{"formula": "vacuum-separated HfO2 (011) slab containing 8 cation planes and constructed from the non-centrosymmetric orthorhombic structure (space group Pca2_1)", "case": "top and bottom surfaces each with 3 NH replacing oxygen per 37 Å² cell, polar direction c", "xc": "PBEsol on r2SCAN+rVV10 geometries", "remark": "not checked against measurements; it may have no barrier to the lower form; sensitive to the arrangement of H; only metastable", "vacuum level at the polarization's positive face minus that at its negative face [eV]": -0.76}
{"formula": "vacuum-separated Hf0.5Zr0.5O2 (011) slab containing 8 cation planes and constructed from the non-centrosymmetric orthorhombic structure (space group Pca2_1)", "case": "P ∥ c, alternating Hf/Zr planes, 4 H2O(ads) per face and 1 H⁺ moved (P+ face → P− face) per 37 Å²", "xc": "r2SCAN+rVV10", "remark": "not checked against measurements; some molecules are loosely bound and turn easily; sensitive to the arrangement of H", "vacuum level at the polarization's positive face minus that at its negative face [eV]": 0.18}